DFT-HSE06 gives Ruddlesden–Popper O₇Sr₃Ti₂ (-1.5% biaxial strain in the (110) plane) a computed smallest valence-to-conduction band gap at the same k-point of 3.695 eV. DFT-PBEsol gives double perovskite FeMoO₆Pb₂ a net magnetization of 0.40 μB/atom. DFT-PBEsol predicts that Ge₅NiPt₄Ti₅ [R3m] (at 1.5 GPa) has an atomic volume of 16.6 Å³/atom. AM05 predicts that CoCu2Al4 [R-3m] has a N(E) within ~0.2 eV of E_F of 0.469 states/eV per atom, a degree of spin polarisation around E_F of -11.49 % and a highest spin moment of any atom of 0.605 μ_B.